Computed values

Boltzmann equation in r2SCAN run on tetragonal LiBeAs (P4/nmm) finished: relative coherence contribution to the lattice thermal conductivity at room temperature (BTE, r2SCAN) = 2 %, Tr(κL)/3 (r2SCAN, T = 300 K) = 8.19 W/m-K, r2SCAN Boltzmann-transport lattice thermal conductivity anisotropy (highest/lowest direction) at room temperature = 2.15, lattice contribution to the thermal conductivity along the least conducting axis at room temperature, calculated by solving the BTE with the r²SCAN functional = 4.63 W/m-K, r2SCAN Boltzmann-equation mean phonon linewidth relative to frequency at room temperature = 3.0 %